First-principles data

Q: What does B3LYP-D4/C-PCM give for the second transition state in the aqueous oxidation of the Si-Ge bond of Si(GeH3)2(OH)-GeH3 (a cluster model of SiGe) by H2O2 with HF (3 further explicit waters, etchant at 1 mol/L, its parts already together, multistep oxidation; at this point: Ge-O forms, Si-Ge breaks, O-O breaks and 4 H transfers) (remark: a structure keeps a stray imaginary mode)?
A: The Si(central)–Ge(leaving) bond length is 2.542 Å and the magnitude of the imaginary frequency ν‡ is 425 cm^-1.